{"compound": "Ba3Sn11", "space_group": "Immm, No. 71", "method": "r²SCAN", "nearest neighbours (Sn–Sn) [Å]": 3.00, "nearest neighbours (Ba–Sn) [Å]": 3.67}
{"compound": "C10H14N2O8P2Zn2", "space_group": "P2_1/c, No. 14", "method": "r2SCAN+rVV10", "elastic constant (C11) [GPa]": 24.0, "elastic constant (C12) [GPa]": 18.2, "elastic constant (C13) [GPa]": 13.6, "elastic constant (C22) [GPa]": 31.7, "elastic constant (C23) [GPa]": 21.1, "elastic constant (C33) [GPa]": 59.4}
{"compound": "Co(N2H5)2(SO4)2", "space_group": "P-1", "method": "r2SCAN+U+rVV10", "mean spins with what they induce (Co) [μB]": 3}
{"compound": "Li3(NH3)12AsSe4", "space_group": "I-43m", "method": "HSE", "calculated band gap [eV]": 3.05}